[HSE06 hybrid DFT] NaAgCd2In2S6 (Pc, no. 7), superlattice with a 2 + 2 repeat: calculated energy band gap = 1.79 eV
[r2SCAN meta-GGA] CrRh5 (P4/mmm, no. 123): lattice parameter a = 2.669 angstrom, unit-cell edge length c = 11.27 angstrom, crystal density = 11.72 g/cc, ⟨dNN⟩ = 2.617 angstrom, average distance between Rh and its 12 nearest neighbours = 2.679 angstrom
[OFR2] ordered ZrIn0.5Ga0.5 (Cmmm, no. 65): formation enthalpy = -0.44 eV per atom
[DFT (PBEsol)] HgBiAs (R3m, no. 160): average DOS within approximately ±0.4 eV of the Fermi level = 0.329 states/eV per atom
[MS-B86bl] GeSnC (I41md) (remark: doubtful: it includes the strain energy of another functional's geometry): formation enthalpy = 0.78 eV per atom
[SG4] ScInTeSe (Pc), 2 + 2 superlattice: formation enthalpy = -0.97 eV per atom
[r²SCAN+D3(BJ)] SnAsSe3, 2D form, 2L, θ = 180°, Se aligned over a deeper Se atom: average DOS within approximately ±0.2 eV of the Fermi level = 0.511 states/eV per atom, adhesion energy between the two layers = 0.331 J/m²
[DFT (PBEsol)] Mg3ZnSeSTe2 (Pm, no. 6), superlattice with a 2 + 2 repeat: average volume per atom = 27.4 Å3/atom
[PET-OMat-S (machine-learned potential)] LaZrMn4 (F-43m), 1 + 1 superlattice: average volume per atom = 16.0 Å3/atom
[PET-MAD-S 1.6 (machine-learned potential)] MgCu2-type ZrV2: longitudinal wave velocity of the polycrystalline aggregate = 4.792 km s⁻¹, transverse acoustic velocity vT in polycrystalline form = 2.163 km s⁻¹, elastic Debye temperature θD = 283.9 K [expt.: Debye temperature = 219 K (Laves phase, calorimetric)]
[mBEEF] TiPdGe (Pnma, no. 62): calculated energy band gap = 0.00 eV
[r2SCAN meta-GGA] TaSbRh6 (P4/mmm, no. 123), superlattice with a 1 + 1 repeat: crystal density = 12.91 g/cc, ⟨dNN⟩ = 2.720 angstrom, lattice parameter a = 3.894 angstrom, unit-cell edge length c = 7.804 angstrom, average distance between Ta and its 12 nearest neighbours = 2.724 angstrom, average distance between Sb and its 12 nearest neighbours = 2.787 angstrom